Simulation summary

| Crystal | Symmetry | System | Functional | Remark | Result | observed |
|---|---|---|---|---|---|---|
| BiPbSbO3S3 | #1 | - | HSE06@PBE | - | theoretical electronic band gap 1.27 eV | - |
| HfSiO4 | #65 | (010) surface, 9.8 Å thin film | DFT (PBEsol) | - | mean distance to the closest neighbouring atom 1.853 Å; geometric slab thickness excluding atomic radii 8.885 Å; shortest interatomic contact 1.727 Å | - |
| Al2YLaO6 | #155 | Ba-for-La substitution, 1 in every 4 substituted | DFT (PBE) | doubtful | total magnetization of the cell 0.108 μB; maximum local spin moment 0.009 μB | - |
| Ta2Se | #129 | - | rev-vdW-DF2 | - | DOS near EF (about ±0.2 eV) 0.644 states/eV per atom | - |
| galena (PbS) | #225 | - | DFT (PBEsol) | - | G_VRH 32.27 GPa; Hill Young's modulus EH 82.30 GPa; single-crystal elastic constant C11 146.5 GPa; single-crystal elastic constant C12 18.33 GPa; single-crystal elastic constant C44 19.60 GPa; Poisson's ratio from the Hill-averaged bulk and shear moduli 0.275 | shear modulus 32.6 GPa (galena, isotropic mean value for mineral), Young's modulus 71.5 GPa (galena), C11 124 GPa (galena, 298 K), C12 29.8 GPa (300 K), C44 24.8 GPa (cubic), Poisson's ratio 0.28 (galena, isotropic mean value for mineral) |
| CoMgO2 | #31 | (100) surface, 9.8 Å thin film | PBE0 | not the ground state | electron affinity 2.37 eV | - |
| O1-NiO2 | P-3m1 | sheet, 3 layers | vdW-DF | - | cleavage energy Ecl 0.42 J/m2 | - |
| SnZnMg3SiO8 | #160 | - | r2SCAN+D3(BJ)-ATM | doubtful | hole effective mass (harmonic mean over directions) 1.913 m_e | - |
| IrCr3 | #223 | - | DFT (r2SCAN) | - | DOS near EF (about ±0.4 eV) 1.333 states/eV per atom | - |
| GaInSSe | #160 | - | PET-OMat-S+D3(BJ) (machine-learned potential) | - | incompressibility 29 GPa | - |
| CdLi3 | #225 | (110) surface, 13.9 Å thin film | r2SCAN+D3(BJ) | - | vacuum work function 3.27 eV | - |
| SnGeSi4O12 | #5 | - | DFT (PBEsol) | doubtful: the cell and its end members may not have kept one structure | formation energy referenced to the C2 phases of GeSi2O6 and SnSi2O6 1.979 meV/atom | - |
| HfCl4 | #13 | - | PBE+D3(BJ) | - | E_f -1.95 eV per atom | formation enthalpy -237 kcal/mol (298 K) |
| CdPbTe2 | #166 | (10-10) surface, 6.5 Å thin film | DFT (PBEsol) | doubtful: it includes the strain energy of another functional's geometry | surface energy per unit area 0.32 J/m2 | - |
| PdCoFe2 | #123 | (110) surface, 5.7 Å thin film | revPBE | doubtful | spin polarization near the Fermi level -60.19 % | - |
| B1 LiCl | - | (110) surface, 7.2 Å thin film | DFT (PBE) | - | electron affinity 1.71 eV | - |